rhodium metal (Rh) [Fm-3m, no. 225], decohesion at a (111) layer of interstitial fluorine atoms, Γ_F = 4.0 nm⁻² (1 per 4 primitive 2D cells), cell charge q = 0, cleaved between atomic planes spaced by 2.19 Å by r²SCAN+rVV10 on r²SCAN geometries (remark: not checked against measurements; r2SCAN probably overstates the clean faces' magnetism) => change in unrelaxed cleavage energy per F atom with respect to the pristine crystal -3.99 eV, ideal cleavage strength (rigid separation, estimated at the opening where the r2SCAN stress peaks) 20.2 GPa, relative change in cohesive strength vs. the pure crystal (estimated at the r2SCAN peak-stress separation) -45.6 %